[PBEsol] SiO2(101) (α-cristobalite, 4.9 single silanols/nm²), band of the antisymmetric Si-O stretch of O bonded to two Si (one mode per cell) at the reacting site before the step Si-O-H* + HfCl4 → Si-O-HfCl3* + HCl (earlier: SiCl4 binds at O-H and loses Cl as HCl, then H2O replaces the grafted group's Cl with OH, releasing HCl (three times)), 1.6 nm² cell (remark: not checked against measurements): IIR per cell (E ⊥ surface) = 340 km/mol